polar dissociation of an isolated RuHF molecule to RuH⁺ and F⁻ by electron impact by r2SCAN-D4//ωB97X-D3(BJ) (remark: not checked against measurements; a ground state's spin is unsure) => thermochemical threshold energy at 0 K 9.58 eV
gas-phase dissociative electron attachment e⁻ + TaMeCl2 → TaMeCl⁻ + Cl by B2GP-PLYP-D3(BJ)//ωB97X-D3(BJ) (remark: not checked against measurements; a ground state's spin is unsure) => thermochemical threshold energy at 0 K 3.94 eV
electron ionization of gaseous Mo(CO)2(N2) with neutral loss of Mo(CO)2 to leave N2⁺ and 2 free electrons by CCSD(T)//ωB97X-D3(BJ) (remark: not checked against measurements; some of this molecule's thresholds have a large triples correction; a ground state's spin is unsure) => thermochemical threshold energy at 0 K 16.80 eV
the gas-phase dissociative ionization e⁻ + GeMe(OMe)3 → GeMe(OMe)2 + OCH3⁺ (rearranged) + 2 e⁻ by r2SCAN-D4//ωB97X-D3(BJ) (remark: not checked against measurements) => thermochemical threshold energy at 0 K 11.09 eV